- α-HgI2, 2D sheet, 3 monolayers: r2SCAN+D3(BJ) electron affinity 4.6 eV
- cubic AlP (1 1 0) surface, film 9.7 angstroms in thickness: HSE06@PBE electron affinity 4.4 eV
- GaAlNP (Cm), (010) surface, 3.5 Å film: HSE06@PBE electron affinity 2.8 eV
- LaLuO3 (P3m1), (11-20) surface, 5.6 Å film: revPBE electron affinity 0.6 eV
- SeTeZn2 (11-20) surface (P3m1, no. 156), film 4.1 angstroms in thickness: DFT-LDA electron affinity 3.0 eV
- Cl5K4Na (0 1 0) surface (Immm, no. 71), film 6.2 angstroms in thickness: DFT-LDA electron affinity 1.7 eV
- GeO4Ti (0 0 1) surface (I4_1/a, no. 88), film 10.2 angstroms in thickness: MS2 electron affinity 4.5 eV
- Bi4SeTe5 (P2/m, no. 10), 2D sheet, 1-layer-thick film: PBE+D3 electron affinity 4.3 eV